Simulation summary

| Formula | Symmetry | Theory | Optical absorption per unit volume of a small spherical particle in water between 400 and 700 nm [μm²/μm³] | Optical absorption per unit volume of a small spherical particle in water between 700 and 1350 nm [μm²/μm³] |
|---|---|---|---|---|
| Ca₄Rh₇Sb₆ | Im-3m | DFT (r2SCAN) | 20 | 5.0 |
| La₇BiBr₁₂ | R-3m | r2SCAN+rVV10 | 13 | 14 |
| Sr2Cu3AuSb4 | P-4m2 | DFT (r2SCAN) | 13 | 9.3 |
| CaMg₆Zn₆ | Immm | DFT (r2SCAN) | 9.3 | 2.4 |
| Y₃Pt₄In₄ | Immm | DFT (r2SCAN) | 19 | 5.4 |
| NiAuSn4 | P21/c | DFT (r2SCAN) | 10 | 2.9 |
| Ca4IrIn | C2/c | DFT (r2SCAN) | 31 | 6.3 |
| Ba2MgZn4In3 | P-4m2 | DFT (r2SCAN) | 17 | 6.7 |
| V3MoFe2 | P4/mmm | DFT (r2SCAN) | 9.8 | 4.5 |
| HfCoPtZn | F-43m | DFT (r2SCAN) | 14 | 5.6 |
| Nb₂Pd | Fmmm | DFT (r2SCAN) | 12 | 3.2 |
| NdNi₄Cd | F-43m | DFT (r2SCAN) | 20 | 4.0 |